[transition-state theory on HSE06-D3(BJ)//r2SCAN+rVV10] hydroxylated monoclinic ZrO2(-111) surface with a bridging OH density of 4.5 nm⁻², reaction O-H* + AlMe2Cl → O-AlMeCl* + CH4 (first ligand exchange), periodic surface cell, 1.33 nm² (remark: r2SCAN+rVV10 missed its lab check on barriers; a lower path may exist): log₁₀ of the first-order rate constant for reaction from the adsorbed state, in s⁻¹, at 100 °C = 4.3, log₁₀ of the first-order rate constant for reaction from the adsorbed state, in s⁻¹, at 200 °C = 6.0, log₁₀ of the first-order rate constant for reaction from the adsorbed state, in s⁻¹, at 300 °C = 7.1, log₁₀ of the first-order rate constant for reaction from the adsorbed state, in s⁻¹, at 400 °C = 7.9
[ωB97X-D3(BJ)] protonolysis reaction RuCl2(CO)3(g) + N2H4(g) → Ru(NH2NH)Cl(CO)3(g) + HCl(g): ΔS_rxn at 298 K and 1 bar = -37.3 J/(mol K), vibrational zero-point term in Δ_rH = -6.5 kJ mol⁻¹
[optB88-vdW on rev-vdW-DF2 geometries] pristine NiAl(110), ordered monolayer of the thiol C11H24OS (R-SH → RS* + ½ H2, R = 11-hydroxyundecyl), molecular coverage 4.33 nm⁻², 1 per periodic cell (remark: this kind of calculation missed its lab check; such changes were mostly too negative; noisy by about 0.05 eV): work function shift ΔΦ on coating = -1.07 eV
[r2SCAN+rVV10//rev-vdW-DF2] conversion of adsorbed Ru(acac)2(CO)2 into adsorbed Ru(acac)2(CO) plus adsorbed CO on Ru(10-15) covered beforehand with 5.9 O per nm², 1.69 nm² cell, acac: acetylacetonate (remark: the same calculation in rev-vdW-DF2 missed its lab check on clean surfaces' barriers; the layer rearranges into a higher form than its reference, and a lower one may exist; the search may have missed a lower arrangement of the layer; any barrier to entering the layer is left out): apparent activation barrier, referenced to the gas-phase reactant = -2.47 eV
[RPBE] near-interface Ge dangling-bond defect backed by one Ge and two Si at SiO2 on relaxed Si0.25Ge0.75(001), 0.9 Å into the Si0.25Ge0.75 from interface 1, total charge 0, reaction: Ge-H + HF → Ge-F + H2 (remark: one path at one site in one model; an end point may not be fully relaxed; not checked against measurements): forward activation energy = 1.69 eV, E_TS − E_FS = 0.88 eV, reaction energy = 0.81 eV
[HISS] wurtzite AlN (space group P63mc, hexagonal), vacancy–scandium complex (V(Al)–Sc(Al)), spin magnetic moments of 2 and 3 μB in charge states +1 and 0, respectively, metastable in charge state 0 (remark: the spin is unsure; may be a broken-symmetry spin state; the pair isn't bound at some charges; this method missed its lab check): (+/0) charge transition level above the VBM = 1.60 eV, donor ionization energy (+/0) = 5.02 eV
[rev-vdW-DF2] dissociation of SiHN(C(CH3)(NCH3))(CH3)* into SiN(C(CH3)(NCH3))(CH3)* and H* on Co/Si-terminated CoSi2(110) (remark: this method missed its lab check): activation energy (E_a) relative to the adsorbed reactant state = 0.78 eV
[dielectric-dependent r2SCAN hybrid on r2SCAN geometries] SiC (space group P63mc, hexagonal), V substituting for Si at the C-core basal-plane 90° Shockley partial, 4H polytype, Burgers vector 1/3⟨1-100⟩, line along ⟨11-20⟩, glide plane (0001), core structure: glide set, with the single-period reconstruction, one defect per 12.3 Å of line (remark: the same calculation in r2SCAN missed its lab check in Si): defect–dislocation interaction energy at defect charge q = 0, with attraction counted as positive = 1.23 eV
[GGA-PBEsol] Si on Ti's site in a stack of amorphous HfO2 between TiN(001) electrodes, in the electrode's outer plane at interface 1, at a site bonded to 5 N + 1 O, 8.6×10¹³ per cm² (remark: one site in one model; only its sign was checked against measurements): shift in electron barrier height (positive if the EWF increases) = -0.07 eV
[r²SCAN] amorphous In-Ga-Zn oxide (In:Ga:Zn = 2:3:1), O atom (bonded to 1 In, 2 Ga and 1 Zn; to 1 In and 2 Ga without the defect; 3.69 Å from the defect) at interstitial H (charge -1; as a hydroxyl; nearest metals Ga at 2.5 Å, In at 2.7 Å, In at 2.8 Å, In at 3.0 Å and Ga at 3.0 Å) (remark: not checked against measurements; a learned potential made the glass; it may ionize in a larger cell; metals trap two of the electrons, and in HSE06 such forms are almost never as stable as charge +1; without the cell's charged background, about 0.2 eV higher per unit of positive charge; with the core hole its sign may differ): initial-state O 1s core-level binding energy shift relative to the O average in the defect-free film = 0.27 eV, initial-state oxygen 1s core-electron binding energy minus that of the same atom without the defect = -0.01 eV
[GGA-PBEsol] amorphous InGaZnO4 with 6.9 OH per nm², band of the bend of OH bonded to Ga (the lower in wavenumber of 2 such; one mode per cell) at the reacting site before the step O-H* + AlMe3 → O-AlMe2* + CH4, 1.2 nm² cell (remark: not checked against measurements; one small patch, and a learned potential made the glass): integrated IR absorption intensity per cell, polarised along the surface normal = 26 km/mol
[HSE] zinc-blende CdTe, substitutional nickel impurity at the cadmium site, spin state with total moment 2 μB for defect charge 0 and 1 μB for defect charge -1 (remark: such values missed their lab check): Franck–Condon energy E_FC in final charge state 0, from the ground-state geometry of initial charge state -1 = 0.17 eV, Huang–Rhys factor S for relaxation in charge state 0 from the geometry of charge state -1 = 16, 1D effective phonon energy ħΩ, charge 0, 0/-1 CCD = 9 meV, Franck–Condon energy E_FC in final charge state -1, from the ground-state geometry of initial charge state 0 = 0.16 eV, Huang–Rhys factor S for relaxation in charge state -1 from the geometry of charge state 0 = 15, 1D effective phonon energy ħΩ, charge -1, 0/-1 CCD = 9 meV
[rev-vdW-DF2] pristine MgO(100), ordered monolayer of the thiol C8H18S (R-SH → RS* + H*, R = octyl, H* on a surface anion), molecular coverage 4.55 nm⁻², 2 per periodic cell (remark: this kind of calculation missed its lab check; protons moved, so the layer isn't quite the equation's product): adlayer thickness from the outermost atom of the uncoated surface to that of the adsorbates, disregarding hydrogen = 10.9 Å
[harmonic transition-state theory on RPBE//rev-vdW-DF2] CHCHCHCC* → C2H2* + CHCC* on Hf/N-terminated HfN(100): log10 of the forward rate coefficient in s⁻¹ at 200 °C = -0.7, log10 of the forward rate coefficient in s⁻¹ at 300 °C = 1.6, log10 of the forward rate coefficient in s⁻¹ at 400 °C = 3.3, log10 of the reverse reaction rate per site in s⁻¹ at unit coverages and 300 °C = 7.8
[PBEsol on HSE06 geometries] β-Ga2O3 (space group C2/m, monoclinic), sulfur–iron complex (S(O)–Fe(Ga)), defect charge 0, electron spin 5/2, O site with 3 O–Ga bonds averaging 1.91 Å and Ga site with 6 Ga–O bonds averaging 2.00 Å, symmetry approx. C1: N↑ − N↓ summed over all Fe atoms = 3.98 electrons, N↑ − N↓ summed over all Ga atoms = 0.08 electrons, N↑ − N↓ summed over all O atoms = 0.77 electrons, N↑ − N↓ summed over all S atoms = 0.17 electrons
[HSE06 at r2SCAN's lattice] ZrSiO4 (space group I41/amd), Al on Si's site next to interstitial H, charge 0, C1 symmetry: hydrogen–oxygen bond distance in the defect center = 0.981 Å, H···O distance from the defect H atom to the nearest acceptor it points toward = 1.967 Å
[DFT-LDA] orthorhombic Pbcn Hf0.5Zr0.5O2, epitaxial constraint: polar phase (101), biaxial strain +3%, orientation of lowest energy for this phase, 1 SQS, Hf16Zr16O64 (remark: not checked against measurements): energy relative to the polar orthorhombic Pca2_1 film = 78.3 meV per formula unit
[r²SCAN] amorphous Ga-Zn oxide (Ga:Zn = 1:5), Zn atom (bonded to 4 O; to 5 O without the defect; 2.28 Å from the defect) at an O vacancy holding one H (charge -1; as H on metal; the missing O was bonded to 1 Ga and 3 Zn; nearest metals Ga at 1.7 Å, Zn at 1.8 Å, Zn at 2.3 Å, Zn at 2.6 Å and Zn at 3.1 Å) (remark: not checked against measurements; a learned potential made the glass; it may ionize in a larger cell; metals trap two of the electrons, and in HSE06 such forms are almost never as stable as charge +1; without the cell's charged background, about 0.2 eV higher per unit of positive charge; with the core hole its sign may differ): initial-state Zn 1s core-level binding energy shift relative to the Zn average in the defect-free film = 0.03 eV, initial-state zinc 1s core-electron binding energy minus that of the same atom without the defect = 0.40 eV
[r2SCAN+rVV10] β-Si3N4(0001) with surface densities of 6.0 nm⁻² for NH2 and 6.0 nm⁻² for NH, band of the Si-N stretch of NH2 bonded to Si (mixed with the motion of the slab's own bonds; one mode per cell) at the reacting site before the step N-H* + SiCl4 → N-SiCl3* + HCl, supercell cross-section 1.5 nm² (remark: not checked against measurements): integrated IR absorption intensity per cell, polarised along the surface normal = 21 km/mol
[r2SCAN on r2SCAN+rVV10 geometries] bare C54-TiSi2(001), O atom (in C3CoO3; bonded to C, and to Ti of the surface; O-C 1.18 Å, O-surface Ti 2.43 Å) of reacted Co(CO)3(NO) (split into C3CoO3 (on Si and Ti), N (on Si and Ti) and O (on Si and Ti)), coverage 0.64 per nm² (remark: the thin slab distorts; the surface is metastable, as it has a lower form; other products may be lower): atoms-in-molecules (AIM) charge on O in the ground state = -1.22 e, Bader atomic charge q(O) in the core-hole final state, hole charge counted = -0.78 e, core-hole-induced increase in the adsorbate's Bader electron count (overestimates CT) = 0.82
[ωB97M-V/C-PCM//B3LYP-D4] Si-Cl cleavage reaction between the HF2⁻ anion and halogen-etched silicon in aqueous media (cluster model: Si(SiH3)3-Cl), 6 extra explicit H2O, [etchant] = 1 M, associative pathway (remark: this method missed its lab check; the change with temperature is unreliable; rough, as its top isn't a saddle): log10 of the per-bond transition state theory rate in s⁻¹ at 80 °C in 1 M etchant = 3.5
[GGA-PBEsol] theta-Al2O3 (space group C2/m, monoclinic), nickel interstitial, lowest-energy structure on the migration pathway (remark: a rival form or path lies close; the supercell may bias an open shell's anisotropy; not checked against measurements): minimum principal component of the elastic dipole tensor, charge state +2, Fermi level at the valence band maximum (positive for expansion) = 1.7 eV, middle eigenvalue of the elastic dipole tensor, charge state +2, E_F at the valence band maximum (positive for lattice expansion) = 14.2 eV, largest principal elastic dipole component, q = +2, Fermi level referenced to and set at the VBM (positive sign for lattice dilation) = 26.5 eV
[HSE] interstitial H near the a-HfO2/a-SiO2 interface, distance to interface 1 = 1.8 Å, in a-HfO2, CN(O) = 1 at q = +1, CN(Hf) = 2 at q = -1 (remark: one site in one model; its depth differs with its charge): total spin magnetisation in charge state +1 = 0.00 Bohr magnetons, nearest-neighbor distance of the H atom, to O, charge state +1 = 0.964 Å, q_IAO(H), charge state +1 = 0.43 e
[r²SCAN] amorphous multicomponent oxide with In, Ga and Zn cations in a mole ratio of 1:1:4, O atom (bonded to 1 In and 3 Zn; 3.73 Å from the defect) at interstitial H (charge -1; as a hydroxyl; nearest metals Zn at 2.3 Å, Zn at 2.7 Å, Zn at 2.7 Å, Ga at 2.8 Å and In at 2.8 Å) (remark: such values missed their lab check; a learned potential made the glass; metals trap two of the electrons, and in HSE06 such forms are almost never as stable as charge +1; includes a lasting rearrangement of the glass): ¹⁷O quadrupole coupling C_Q (eQV_zz/h) = -2.92 MHz, asymmetry parameter η of the electric field gradient tensor = 0.21
[LAK ΔSCF on r2SCAN geometries] amorphous Al2O3 between W(110) electrodes with 6.2 more O per nm², W atom (bonded to 2 O at 2.10 to 2.17 Å and 7 W at 2.64 to 3.19 Å; bonded to the added O; in the electrode's outer plane) at interstitial O (1.4 Å outside the electrode's outer plane) in a stack (remark: atoms' shifts narrowly missed their lab check; one small model of the interface; the stack has a lower, rebuilt form): Fermi-level-referenced W 4f7/2 binding energy (calibrated with one measured line) = 31.33 eV, W 4f core-level shift (CLS) referenced to the mean binding energy within the electrode in the absence of the defect = 0.14 eV
[HISS] SiO2 layer on Si0.5Ge0.5(001) strained to match silicon in-plane, Si dangling bond (backed by two Si and one Ge, a centre of the Pb family) near the interface, 0.9 Å into the Si0.5Ge0.5 from interface 1, total charge 0, reaction: Si• + HF → Si-F + H (remark: one path at one site in one model; the released atom ends up bonded, not free; an end point may not be fully relaxed; the path dips below its end; not checked against measurements): reaction energy = 0.01 eV
[r2SCAN on r2SCAN+rVV10 geometries] α-cristobalite SiO2 (101) with silanol number α_OH = 4.9 nm⁻² (single silanols), C atom (bonded to 3 C and Al; one of 3 alike) of intact adsorbed Al(tBu)3, 0.61 nm⁻² coverage: atoms-in-molecules (AIM) charge on C in the ground state = -0.51 e, Bader atomic charge q(C) in the core-hole final state, hole charge counted = -1.20 e, core-hole-induced increase in the adsorbate's Bader electron count (overestimates CT) = 0.06, range of initial-state C 1s core-level shifts among like atoms (max − min) = 0.17 eV
[r2SCAN molecular dynamics] initially bare Ge(100), with buckled dimers (p(2×2)), then modified (added F: 3.1 per nm²), recoil ejection of F from the surface, kick along the outward normal to the F atom, which has 1 F-Ge bond to the surface and is outermost, 1.28 nm² cell at 0 K, one trajectory after a recoil of 5.156 eV: F rise (t = 7.82 fs) = 0.53 Å, F rise (t = 17.45 fs) = 1.06 Å, F rise (t = 29.91 fs) = 1.58 Å, F rise (t = 42.61 fs) = 2.02 Å, F rise (t = 60.23 fs) = 2.54 Å
[B2GP-PLYP-D3(BJ)//ωB97X-D3(BJ)] gas-phase dissociation MgPhCl → MgCl + Ph (remark: not checked against measurements): bond cleavage energy at 0 K = 3.11 eV
[r2SCAN+rVV10] amorphous GeSe2, one Xe atom, at one cell's bottleneck, centred 2.04 Å from the nearest atom of the undisturbed glass, closest contact Xe to Se 3.29 Å, at the transition state (remark: a learned potential made the glass; the top is approximate, as no saddle converged): Xe Bader charge = 0.02 e, maximum host-atom displacement = 1.36 Å, host strain energy = 0.94 eV
[r2SCAN+rVV10] zb-GaN:Sr,Zr with Sr on 12.5% and Zr on 12.5% of cation sites, relaxed lattice parameters and positions (zero stress), one Ga36Sr6Zr6N48 SQS, no configurational averaging: effective coordination number of Ga = 3.9, average bond length of Ga = 1.967 Å, effective coordination number of Zr = 3.9, average bond length of Zr = 2.065 Å, effective coordination number of Sr = 4.0, average bond length of Sr = 2.400 Å
[HISS] (V_O + N) near the interface of cation-terminated In0.5Ga0.5As(001) with overlying Al2O3, In0.5Ga0.5As side, 0.1 Å from interface 1, i.e. the upper (001) face of In0.5Ga0.5As with cation termination meeting Al2O3 (remark: one site in one model; shallow levels aren't counted; includes a wider rearrangement of the stack): equilibrium trap charge state with the Fermi level at E_v of In0.5Ga0.5As = 1 e, most stable defect charge when the Fermi energy is at the bottom of the In0.5Ga0.5As conduction band = -1 e